Formula	Symmetry	Case	Method	Remark	Result	lab value
Ta-W-Mo compound Ta2W2Mo	C2/m, no. 12	-	DFT (PBEsol)	-	volume 16.3 Å³ per atom	-
Ca-Au-Al compound CaAu2Al	R-3m, no. 166	-	r2SCAN meta-GGA	-	phonon-limited resistivity at 300 K 11.5 μΩ cm	-
Co-Pt compound CoPt8	I4/mmm, no. 139	+0.75% biaxial strain in the (001) plane	r2SCAN meta-GGA	-	strain normal to the (001) plane -0.976 %	-
Tl2SBr6	Fm-3m, no. 225	-	DFT-LDA	-	electron effective mass 0.25 electron masses	-
rhodium bismuth selenide (RhBiSe)	P213, no. 198	on the lattice of RhSbSe	HISS	-	theoretical band gap 0.99 eV	-
SrAl4O7	C2/c	+2% uniaxial strain along [010], other dimensions held	r2SCAN meta-GGA	-	theoretical band gap 4.28 eV	SrAl4O7 (C2/c): optical gap = 5.11 eV (powder, doped with 15% Dy3+, combustion synthesis, UV absorption)
tantalum diboride	R-3m, no. 166	-	DFT-LDA	-	formation energy -0.34 eV per atom	TaB2 (hexagonal, P6/mmm): formation enthalpy = -52 kcal/mol
Al2NP	Pmn21, no. 31	at 6 GPa	r2SCAN meta-GGA	-	longest distance from Al to its first shell of neighbours 1.981 Å; change in volume -4.390 %	-
Cd4HgS2Se3	R3m, no. 160	-	optB88-vdW	doubtful: it includes the strain energy of another functional's geometry	formation energy -0.54 eV per atom	-
beryllium zinc selenide (Be3ZnSe4)	P-43m, no. 215	at 8 GPa	PET-OMAD-S (machine-learned potential)	-	mean lattice thermal conductivity at 300 K 34.99 W/(m K); mean lattice thermal conductivity at 300 K with a single isotope of each element 40.00 W/(m K)	-
TiRe2Mo	Fm-3m	-	optB88-vdW	-	density of states within about 0.2 eV of the Fermi level 0.390 states/eV per atom; mean Fermi velocity 3.959 10⁵ m/s	-
Nb-Rh compound Nb4Rh	I4/m, no. 87	-	PET-OMat-S (machine-learned potential)	-	volume 17.5 Å³ per atom	-
Sc-Ir-Cu-Ag compound Sc6Ir3Cu2Ag	Immm, no. 71	-	HSE06 hybrid DFT	-	formation energy -0.78 eV per atom	-
tin arsenide	P63/mmc, no. 194	-	r2SCAN meta-GGA	without LO-TO splitting	highest zone-center phonon 185 cm⁻¹	-
AgGaSe2O8	C2/m	-1% biaxial strain in the (001) plane	r2SCAN meta-GGA	without LO-TO splitting	highest zone-center phonon 962 cm⁻¹	-
InGa7Sb8	F-43m	-	r2SCAN meta-GGA	-	highest zone-centre vibration of the computed cell 218.2 cm⁻¹; energy of mixing from InSb and GaSb in the F-43m structure 11.37 meV/atom	-